First-principles data

Formula & Method & Ti–Cl distance in the transition state, breaking bond [Å] & Cl-Si separation at the saddle point for the nascent bond [Å] & Magnitude of the imaginary frequency at the transition state in the rigid-slab approximation [1/cm] & net Bader charge on the adsorbate in the activated complex [e] & E_ZPE(TS) − E_ZPE(IS) [eV] \\
\hline
the reaction Ti(N(CH3)2)2Cl2* + SiH3* → Ti(N(CH3)2)2Cl* + SiH3Cl* on Si-terminated C49-TiSi2(021) (axes a < c < b) & rev-vdW-DF2 & 4.18 & 2.53 & 128 & -0.95 & -0.01 \\